Calculated properties

We ran DFT-PBEsol on TiNbAl$_2$ (P4/mmm, tetragonal) and found that its bulk modulus K is 139 GPa.

When Cs₂ThI₂Br₄ (C2/m, No. 12) is calculated with DFT-PBEsol, the bulk modulus K is 11 GPa.

We ran MACE-MPA-0 (machine-learned potential) on FeCo$_4$Ga$_3$ (P4/mmm, tetragonal) and found that its bulk modulus K is 181 GPa.

We ran DFT-PBEsol on LiAlSiO$_4$ (I$\bar{4}$, tetragonal) and found that its bulk modulus K is 65 GPa.

We ran PET-OMAD-S (machine-learned potential) on CsRbMg$_2$P$_2$ (P4mm, tetragonal) and found that its bulk modulus K is 24 GPa.

When CaPdAuP$_2$ (I$\bar{4}$m2, tetragonal) is calculated with PET-OMat-S (machine-learned potential), the bulk modulus K is 96 GPa.

We ran hybrid DFT (HSE06) on AgZr2Sn (I4/mmm) and found that its bulk modulus K is 112 GPa.

We ran DFT-PBEsol on Sc$_2$TaNbO$_8$ (P$\bar{1}$, triclinic) and found that its bulk modulus K is 204 GPa.

We ran MACE-MPA-0 (machine-learned potential) on KCuS (P6$_3$/mmc, hexagonal) and found that its bulk modulus K is 36 GPa.

We ran PET-OMAD-S+D3(BJ) (machine-learned potential) on LaAg$_2$InO$_4$ (P$\bar{3}$m1, trigonal) and found that its bulk modulus K is 95 GPa.

When BaCuP (P$\bar{6}$m2, hexagonal) is calculated with DFT-PBEsol, the bulk modulus K is 67 GPa.

We ran SevenNet-0 (machine-learned potential) on BaTiAs$_2$O$_8$ (P$\bar{3}$, trigonal) and found that its bulk modulus K is 41 GPa.

We ran PET-MAD-S 1.6 (machine-learned potential) on BeSn$_2$ZnTe$_4$ (C2/m, monoclinic) and found that its bulk modulus K is 48 GPa.

When SrCa$_2$Ga$_4$ (Immm, orthorhombic) is calculated with HSEsol, the bulk modulus K is 42 GPa.

When MnNi$_2$CuN (P4/mmm, tetragonal) is calculated with DFT-PBEsol (remark: not the ground state), the bulk modulus K is 171 GPa.

We ran DFT-PBEsol on Mo$_4$WRu (P4/mmm, tetragonal) and found that its bulk modulus K is 290 GPa.

We ran DFT-PBEsol on Ag$_2$CuPbTe$_4$ (I$\bar{4}$2m, tetragonal) and found that its bulk modulus K is 49 GPa.

When Ta$_2$VCN$_2$ (Pm, monoclinic) is calculated with PET-OMAD-S (machine-learned potential), the bulk modulus K is 278 GPa.

We ran HSE06+D3(BJ) on Hf$_3$PtSe$_8$ (P$\bar{3}$m1, trigonal) and found that its bulk modulus K is 48 GPa.

When MgCd2Zn2Se5 (Imm2) is calculated with DFT-PBEsol, the bulk modulus K is 56 GPa.

When MgScPtAu (F$\bar{4}$3m, cubic) is calculated with DFT-PBEsol, the bulk modulus K is 124 GPa.

When Al$_4$NPAs$_2$ (P$\bar{4}$2m, tetragonal) is calculated with PET-MAD-S 1.6 (machine-learned potential), the bulk modulus K is 95 GPa.

We ran DFT-PBEsol on NbZr$_3$CN$_3$ (Pmm2, orthorhombic) and found that its bulk modulus K is 274 GPa.

When TaW2Mo2C5 (P3m1) is calculated with DFT-PBEsol, the bulk modulus K is 371 GPa.

We ran PET-OMAD-S (machine-learned potential) on SrMg$_4$AsP$_7$ (P1, triclinic) and found that its bulk modulus K is 58 GPa.

When Ca$_2$Pt$_3$Au$_3$Al$_4$ (Cmmm, orthorhombic) is calculated with DFT-PBEsol, the bulk modulus K is 124 GPa.

When TaVPd$_2$Al$_2$ (P$\bar{4}$m2, tetragonal) is calculated with vdW-DF3-opt2, the bulk modulus K is 150 GPa.

We ran DFT-PBEsol on CoPd$_3$Si$_8$ (Cmmm, orthorhombic) and found that its bulk modulus K is 150 GPa.

When CuZr$_2$As$_3$ (P$\bar{4}$m2, tetragonal) is calculated with PET-OMat-S (machine-learned potential), the bulk modulus K is 106 GPa.

We ran hybrid DFT (HSE06) on BaSrIn$_4$O$_8$ (Pm, monoclinic) and found that its bulk modulus K is 112 GPa.

When BaLaCu$_2$Sn$_2$ (P$\bar{3}$m1, trigonal) is calculated with MACE-MPA-0 (machine-learned potential), the bulk modulus K is 44 GPa.

We ran DFT-PBEsol on Sc$_3$O (P6$_3$22, hexagonal) and found that its bulk modulus K is 90 GPa.